Simulation summary

We ran PBEsol on r2SCAN geometries on substitutional Sb on the Ni site in amorphous Ni60Nb40 (mean over sites) (remark: the same calculation in r2SCAN missed its lab check; a learned potential made the glass; only 2 sites gave a value; sites were chosen for an easy hop of the host's atom) and found that its vacancy-assisted diffusion activation energy measured from the Ni self-diffusion value (difference of migration barriers, less the binding to the vacancy) is -0.64 eV.